First-principles data

When an O vacancy with added N near the interface of amorphous SiO2 on amorphous InGaZnO4 (model 2) (1.2 Å into the amorphous InGaZnO4 from interface 1) is calculated with HISS (remark: one site in one model; a metastable level in HSE06; an unsure charge correction; the same calculation in HSE06 missed its lab check), the transition level above valence band of amorphous InGaZnO4 (+3/+2) is 1.62 eV.